Calculated properties

1. Si, Niᵢ-N_Si, q = +1, point group Cs: DFT-r2SCAN (remark: the structure may be metastable in r2SCAN; further local modes may be missing) mean bond length d_N–Si from the defect N to its 3 nearest Si atoms (64-atom host supercell, 1×1×1 k-mesh) 1.925 Å, total spin magnetic moment 0 μ_B